Simulation summary

Task: estimate the DFT-r2SCAN result for the (10-13) surface of Lu3Al (P63/mmc).
Answer: surface energy γ 1.3 J/m²

Task: estimate the DFT-r2SCAN result for the (0001) face of Y3InSe6 (R3, no. 146).
Answer: surface energy γ 0.2 J/m²

Task: estimate the DFT-r2SCAN result for the (213) face of Ag2ZnSnS4 (I-4, no. 82) (remark: may be polar).
Answer: surface energy γ 0.5 J/m²

Q: What does DFT-r2SCAN give for the (001) surface of SrNi2Ge2 (I4/mmm) (no spin)?
A: The surface energy γ is 1.0 J/m².

Q: What does r2SCAN+rVV10 give for the (310) face of CsCl-type PbSe (remark: perhaps lowered by a distortion)?
A: The surface energy γ is 0.3 J/m².

Task: estimate the r2SCAN+rVV10 result for the (10-12) face of LaZnGeH (P3m1, no. 156) (remark: may be polar).
Answer: surface energy γ 1.4 J/m²

Q: What does r2SCAN+rVV10 give for the (023) surface of Sc2GeO5 (C2/c)?
A: The surface energy γ is 1.3 J/m².

Task: estimate the DFT-r2SCAN result for the (101) surface of Au2HgIn2Sn (P-4m2).
Answer: surface energy γ 0.5 J/m²

Task: estimate the DFT-r2SCAN result for the (001) face of Sr2PdO3 (Immm, no. 71).
Answer: surface energy γ 0.7 J/m²

Q: What does DFT-r2SCAN give for the (021) face of ZrRhCu (Cmcm, no. 63)?
A: The surface energy γ is 1.9 J/m².

Q: What does DFT-r2SCAN give for the (101) face of ordered MgTe0.25Se0.5S0.25 (I-42m, no. 121)?
A: The surface energy γ is 0.6 J/m².

Task: estimate the DFT-r2SCAN result for the (100) face of Ti4CN (P21/c, no. 14).
Answer: surface energy γ 2.8 J/m²

Q: What does DFT-r2SCAN give for the (131) surface of Sc6GeSe5 (C2/m)?
A: The surface energy γ is 0.6 J/m².

Task: estimate the DFT-r2SCAN result for the (021) face of scrutinyite-type SnO2.
Answer: surface energy γ 1.6 J/m²

Q: What does DFT-r2SCAN give for the (102) surface of ZnSnSb2 (I-42d)?
A: The surface energy γ is 0.6 J/m².

Task: estimate the DFT-PBEsol result for the (102) face of KBaCu2Te4 (I4mm, no. 107).
Answer: surface energy γ 0.4 J/m²

Q: What does DFT-r2SCAN give for the (111) face of Y4MgCo (F-43m, no. 216)?
A: The surface energy γ is 1.0 J/m².

Q: What does r2SCAN+rVV10 give for the (010) surface of Ba5Bi2O2 (Ima2)?
A: The surface energy γ is 0.6 J/m².

Task: estimate the DFT-r2SCAN result for the (11-22) face of hexagonal MoP.
Answer: surface energy γ 2.2 J/m²

Task: estimate the DFT-r2SCAN result for the (10-12) face of Sc3Cu2Ga (P-3m1, no. 164).
Answer: surface energy γ 1.4 J/m²

Task: estimate the DFT-r2SCAN result for the (100) surface of NbCoAs (Pnma).
Answer: surface energy γ 1.9 J/m²

Q: What does r2SCAN+rVV10 give for the (111) surface of CuBe2GaTe4 (I-42m) (remark: may be polar)?
A: The surface energy γ is 0.7 J/m².

Q: What does DFT-r2SCAN give for the (10-11) surface of TiNiGa (P-62m)?
A: The surface energy γ is 1.9 J/m².

Q: What does r2SCAN+rVV10 give for the (100) face of ordered Mg0.5Cd0.5Se (P-4m2, no. 115)?
A: The surface energy γ is 0.6 J/m².

Q: What does DFT-r2SCAN give for the (110) face of AcGe2 (I41/amd, no. 141)?
A: The surface energy γ is 0.7 J/m².

Q: What does DFT-r2SCAN give for the (110) face of SmPtSi (I41md, no. 109)?
A: The surface energy γ is 1.4 J/m².

Task: estimate the DFT-r2SCAN result for the (10-12) face of V5P3 (P63/mcm, no. 193).
Answer: surface energy γ 1.6 J/m²

Q: What does r2SCAN+rVV10 give for the (0001) surface of Ca3SnSe4 (R-3m)?
A: The surface energy γ is 0.4 J/m².

Task: estimate the DFT-r2SCAN result for the (110) surface of Sr3Ga4O9 (Cmm2).
Answer: surface energy γ 1.3 J/m²

Q: What does r2SCAN+rVV10 give for the (110) face of stannite Cu2HgGeTe4 (I-42m, no. 121)?
A: The surface energy γ is 0.5 J/m².

Q: What does r2SCAN+rVV10 give for the (01-12) face of GeAs3Se6 (R3, no. 146)?
A: The surface energy γ is 0.2 J/m².

Task: estimate the r2SCAN+rVV10 result for the (010) face of LaHf2F11 (Ibam, no. 72).
Answer: surface energy γ 0.6 J/m²